Compound  Symmetry  System  Functional  Remark  Result
GaAl3As4  P3m1  Sn substituting for Ga (site 2 of 2), 25% Sn  r2SCAN+D3(BJ)  doubtful: the moment doesn't fit the electron count, so bands are partly filled on this k-mesh  cell spin magnetic moment 0.714 μB; maximum site-projected spin moment 0.154 μB
AlPO4  Cmcm  neutral Al vacancy, 48-atom cell  r2SCAN+D4  -  cell spin magnetic moment 2.947 μB; maximum site-projected spin moment 0.559 μB
OsRb₂O₂F₄  C2/m  neutral osmium vacancy (V_Os), simulation box of 36 atoms  r2SCAN0  doubtful  cell spin magnetic moment 2 μB
MnTiTe₄  P3̄m1  tin-on-titanium substitution (Sn_Ti), site fraction 1/4  HSE06  doubtful  cell spin magnetic moment 13.4 μB
Sn₂CsBr₅  Fmmm  neutral bromine vacancy (V_Br) (4-fold site), simulation box of 32 atoms  PBEsol+D3  doubtful  cell spin magnetic moment 0.322 μB; maximum site-projected spin moment 0.136 μB
Cr₂TaZrO₈  Cmmm  neutral chromium vacancy (V_Cr), simulation box of 24 atoms  HSE06  -  cell spin magnetic moment 4 μB; maximum site-projected spin moment 2.157 μB
Ca₂AsH  Cmcm  neutral arsenic vacancy (V_As), simulation box of 32 atoms  PBEsol+D3(BJ)  doubtful: the moment doesn't fit the electron count, so bands are partly filled on this k-mesh  cell spin magnetic moment 0.886 μB; maximum site-projected spin moment 0.022 μB
wurtzite ZnSe  -  ruthenium-on-zinc substitution (Ru_Zn), site fraction 1/18  PBEsol  doubtful: a missing or small moment may come from starting with too little spin, or none  cell spin magnetic moment 2 μB; maximum site-projected spin moment 1.152 μB
Mg2SiO4  P-3m1  Ga substituting for Si, 1 in 6  r2SCAN  -  cell spin magnetic moment 1 μB; maximum site-projected spin moment 0.207 μB
NaNiF3  Cmcm  neutral F vacancy (site 2 of 2), 30-atom cell  PBEsol+U  not the ground state  cell spin magnetic moment 11 μB; maximum site-projected spin moment 1.829 μB
CeN  Fm-3m  P substituting for N, 25% P  AM05  doubtful  cell spin magnetic moment 0.001 μB
hexagonal GeSb₄Te₇  P3̄m1  nickel-on-germanium substitution (Ni_Ge), site fraction 1/4  r2SCAN+rVV10  -  cell spin magnetic moment 2 μB; maximum site-projected spin moment 1.206 μB
orthorhombic TiCaO₃  Pnma  scandium-on-calcium substitution (Sc_Ca), site fraction 1/8  HSE06  doubtful  cell spin magnetic moment 0.500 μB; maximum site-projected spin moment 0.058 μB
Hg₃S₂F₂  I2₁3  neutral interstitial fluorine (Fᵢ), simulation box of 28 atoms  TM  -  cell spin magnetic moment 1 μB; maximum site-projected spin moment 0.342 μB
B1 MgSe  -  niobium-on-magnesium substitution (Nb_Mg), site fraction 1/16  optPBE-vdW  -  cell spin magnetic moment 2.998 μB; maximum site-projected spin moment 1.958 μB
ordered SiS₀.₅Se₁.₅  Cm  iodine-on-selenium substitution (I_Se) (site 1 of 3), site fraction 1/24  LDA  doubtful: it relaxed to a cell whose proportions differ from the given one's by over 8%  cell spin magnetic moment 0.750 μB; maximum site-projected spin moment 0.157 μB